[scalar-relativistic r²SCAN] an isolated pair of neutral P and Ir atoms, lowest electronic state found, relative to the separate atoms (remark: not checked against measurements; lacks spin-orbit coupling, which matters here): interaction energy at a separation of 0.9 Å = 197.4 eV, interaction energy at a separation of 1 Å = 120.9 eV, interaction energy at a separation of 1.1 Å = 73.52 eV, interaction energy at a separation of 1.2 Å = 43.81 eV, interaction energy at a separation of 1.3 Å = 24.80 eV, interaction energy at a separation of 1.4 Å = 12.77 eV
[DD-PBE0 on HSE06 geometries] θ-Al2O3 (C2/m), interstitial H, charge 0, spin 1/2, about Cs symmetry, nucleus: O with 3 Al at 1.77 to 1.87 Å, 2.21 Å from the atom with the most spin, mean of 2 alike (remark: this charge is never the stable one): isotropic ¹⁷O hyperfine constant A_iso = -39.3 MHz, anisotropic ¹⁷O hyperfine coupling constant b (A∥ = a + 2b) = -7.26 MHz, eQV_zz/h at the ¹⁷O nucleus = 2.94 MHz, Voronoi spin population of the atom = 0.040 electrons
[r²SCAN+rVV10 with HSE06 band edges] ZnTe, Sn-for-Zn substitution (Sn_Zn) (remark: spin-orbit coupling matters here, and is left out; a charge may not be stable): transition level ε(0/2−) measured from the VBM = 2.31 eV, transition level ε(0/2−) measured down from the CBM = 0.01 eV
[r²SCAN + T-matrix and Boltzmann transport] zincblende SiC, Co-for-Si substitution (Co_Si), 1×10²⁰ cm⁻³ of defects in the +1 charge state, neglecting phonon-carrier scattering (remark: this method missed its lab check on dopants that give free carriers; the defect's scattering is probably a little low; may not be converged in the phonon mesh): kL (T = 300 K, boundary scattering length 20 nm) = 29.9 W/(m·K), kL (T = 300 K, boundary scattering length 100 nm) = 66.7 W/(m·K), kL (T = 300 K, boundary scattering length 1000 nm) = 126 W/(m·K)
[HSE06 ΔSCF on r²SCAN+rVV10 geometries] hydroxylated monoclinic HfO2(-111), with 2.3 terminal OH and 2.3 bridging OH per nm², C atom (in C12H14Hf; bonded to 3 C and Hf; C-C 1.41 to 1.49 Å, C-Hf 2.61 Å) of the adsorbed product of the step O-H* + O-Hf(MeCp)2(OMe)* → (O)2Hf(MeCp)2* + MeOH (earlier: Hf(MeCp)2Me(OMe) binds at O-H and loses Me as CH4), coverage 0.76 per nm² (remark: its lab check passed, but had no case like this; the product may have lower forms): BE(C 1s) relative to E_vac of the surface prior to adsorption (single-line experimental calibration) = 290.22 eV
[LAK on r²SCAN geometries] low-density a-InGaZnO4 model with ρ = 5.24 g·cm⁻³, O atom (bonded to 2 Ga and 1 Zn; 2.65 Å from the defect) at interstitial H (charge +1; as a hydroxyl; nearest metals Ga at 2.4 Å, Zn at 2.5 Å, Ga at 2.7 Å, Ga at 3.4 Å and Zn at 3.5 Å) (remark: such values missed their lab check; a learned potential made the glass): ¹⁷O quadrupolar coupling constant C_Q = 5.44 MHz
[optB88-vdW//rev-vdW-DF2] SiHOCH(CH2N(CH3)2)(CH3)* → SiOCH(CH2N(CH3)2)(CH3)* + H* on the Ni/Si-terminated NiSi(111) surface (remark: the same calculation in rev-vdW-DF2 missed its lab check; the surface itself rearranges; the saddle has no imaginary mode on a rigid slab): activation energy (Ea) relative to the adsorbed reactant state = 0.21 eV
[RPBE on rescaled r²SCAN geometries] WSi2 (I4/mmm), isolated 0.78 nm thick (001) slab, atomic layers: 6, termination: Si on W (both faces), unrelaxed first interlayer spacing: 1.29 Å, temperature: 300 K, current direction: [010] (remark: not checked against measurements): Sharvin conductance per unit width with EF shifted by -0.2 eV = 7.27 G₀/nm, Sharvin conductance per unit width with EF shifted by -0.1 eV = 5.32 G₀/nm, Sharvin conductance per unit width with EF shifted by +0.1 eV = 7.42 G₀/nm, Sharvin conductance per unit width with EF shifted by +0.2 eV = 7.55 G₀/nm